[ωB97X-D3(BJ)] gaseous SiBr3I: permanent electric dipole moment (μ) = 0.38 D
[rev-vdW-DF2] gaseous Zr(C17H33N2Si2)(Me) (C17H33N2Si2 has SMILES CC(C)(C)[N-][Si](C)(C)c1cc[c-]([Si](C)(C)[N-]C(C)(C)C)c1), from the crystal with space group P21/c, 4 formula units per primitive cell: net dipole moment = 1.83 D, mean r(Zr–N) = 2.129 Å, mean r(Zr–C) = 2.441 Å
[scalar-relativistic r2SCAN] single gas-phase pair of neutral Mo and La atoms, lowest electronic state found, positive if the La end is positive: dipole moment at a separation of 0.8 Å = 1.49 D, dipole moment at a separation of 0.9 Å = 0.05 D, dipole moment at a separation of 1 Å = 1.42 D, dipole moment at a separation of 1.1 Å = 1.25 D, dipole moment at a separation of 1.2 Å = 1.27 D, dipole moment at a separation of 1.3 Å = 0.84 D
[ωB97X-D3(BJ)] gaseous Sc(CH3O)Br2: permanent electric dipole moment (μ) = 3.71 D
[ωB97M-V without VV10//ωB97X-D3(BJ)] gaseous Ta(NEtMe)3, name: tris(ethylmethylamido)tantalum: magnitude of the dipole moment = 0.37 D
[PBE0-D3(BJ)] gaseous WEtCl5: molecular dipole = 2.14 D, E_HOMO = -8.21 eV, calculated HOMO/LUMO gap, ΔEH-L = 3.61 eV, zero-point vibrational energy (ZPVE) = 187.2 kJ/mol, standard molar entropy at 298 K = 479 J/(mol K), harmonic frequency of the mode with the highest IR intensity = 383 cm-1
[ωB97M-V without VV10//ωB97X-D3(BJ)] gaseous MoClBr4, name: tetrabromochloromolybdenum: magnitude of the dipole moment = 1.54 D
[ωB97M-V without VV10//ωB97X-D3(BJ)] gaseous SiHF2I, name: difluoroiodosilane: magnitude of the dipole moment = 1.20 D
[scalar-relativistic r2SCAN] single gas-phase pair of neutral Cu and Br atoms, lowest electronic state found, positive if the Br end is positive: dipole moment at a separation of 1.2 Å = -1.79 D, dipole moment at a separation of 1.3 Å = -2.17 D, dipole moment at a separation of 1.4 Å = -2.45 D, dipole moment at a separation of 1.5 Å = -2.68 D, dipole moment at a separation of 1.6 Å = -2.88 D, dipole moment at a separation of 1.8 Å = -3.31 D
[ωB97X-D3(BJ)] gaseous MoO2(CH3N(CH3)NH)Br: permanent electric dipole moment (μ) = 7.05 D
[ωB97M-V without VV10//ωB97X-D3(BJ)] gaseous Mo(OH), name: hydroxomolybdenum: magnitude of the dipole moment = 2.23 D
[PBE0-D3(BJ)] gaseous Ti(iPr)4: molecular dipole = 0.00 D, E_HOMO = -6.48 eV, calculated HOMO/LUMO gap, ΔEH-L = 5.45 eV, zero-point vibrational energy (ZPVE) = 962.8 kJ/mol, standard molar entropy at 298 K = 627 J/(mol K), harmonic frequency of the mode with the highest IR intensity = 3002 cm-1
[ωB97X-D3(BJ)] gaseous Mo(HCOO)F5: permanent electric dipole moment (μ) = 1.16 D
[ωB97M-V without VV10//ωB97X-D3(BJ)] gaseous InMe(iBu), name: isobutyl(methyl)indium: magnitude of the dipole moment = 0.63 D
[PBE0-D3(BJ)] gaseous Hf(nPr)Cl3: molecular dipole = 1.47 D, E_HOMO = -7.92 eV, calculated HOMO/LUMO gap, ΔEH-L = 6.26 eV, zero-point vibrational energy (ZPVE) = 250.7 kJ/mol, standard molar entropy at 298 K = 454 J/(mol K), harmonic frequency of the mode with the highest IR intensity = 387 cm-1
[PBE0-D3(BJ)] gaseous Mg(acac)2(NMe3), acac: acetylacetonato: molecular dipole = 2.34 D, E_HOMO = -6.19 eV, calculated HOMO/LUMO gap, ΔEH-L = 5.33 eV, zero-point vibrational energy (ZPVE) = 916.3 kJ/mol, standard molar entropy at 298 K = 678 J/(mol K), harmonic frequency of the mode with the highest IR intensity = 1665 cm-1
[PBE0-D3(BJ)] gaseous VO(NMe2)3: molecular dipole = 2.89 D, E_HOMO = -5.68 eV, calculated HOMO/LUMO gap, ΔEH-L = 4.68 eV, zero-point vibrational energy (ZPVE) = 655.0 kJ/mol, standard molar entropy at 298 K = 522 J/(mol K), harmonic frequency of the mode with the highest IR intensity = 2979 cm-1
[ωB97M-V without VV10//ωB97X-D3(BJ)] gaseous Ru(CO)4(thf), name: tetracarbonyl(tetrahydrofuran)ruthenium: magnitude of the dipole moment = 5.88 D
[PBE0-D3(BJ)] gaseous In(NEtMe)3: molecular dipole = 0.89 D, E_HOMO = -5.50 eV, calculated HOMO/LUMO gap, ΔEH-L = 4.99 eV, zero-point vibrational energy (ZPVE) = 863.5 kJ/mol, standard molar entropy at 298 K = 602 J/(mol K), harmonic frequency of the mode with the highest IR intensity = 2949 cm-1
[ωB97X-D3(BJ)] gaseous Pt(HCOO)(acac), acac: acetylacetonate: permanent electric dipole moment (μ) = 2.95 D
[scalar-relativistic r2SCAN] an isolated pair of neutral Na and Zr atoms, lowest electronic state found, positive if the Zr end is positive: dipole moment at a separation of 0.2 Å = -1.61 D, dipole moment at a separation of 0.25 Å = -1.71 D, dipole moment at a separation of 0.3 Å = 3.28 D, dipole moment at a separation of 0.35 Å = 3.91 D, dipole moment at a separation of 0.4 Å = 4.80 D, dipole moment at a separation of 0.45 Å = 5.26 D
[PBE0-D3(BJ)] gaseous Se(vinyl)2: molecular dipole = 0.80 D, E_HOMO = -6.12 eV, calculated HOMO/LUMO gap, ΔEH-L = 5.58 eV, zero-point vibrational energy (ZPVE) = 223.2 kJ/mol, standard molar entropy at 298 K = 344 J/(mol K), harmonic frequency of the mode with the highest IR intensity = 1666 cm-1
[PBE0-D3(BJ)] gaseous SiMe3(OPh): molecular dipole = 1.27 D, E_HOMO = -6.68 eV, calculated HOMO/LUMO gap, ΔEH-L = 6.42 eV, zero-point vibrational energy (ZPVE) = 541.8 kJ/mol, standard molar entropy at 298 K = 463 J/(mol K), harmonic frequency of the mode with the highest IR intensity = 1301 cm-1
[ωB97M-V without VV10//ωB97X-D3(BJ)] gaseous SiCl2(NH3), name: amminedichlorosilicon: magnitude of the dipole moment = 5.48 D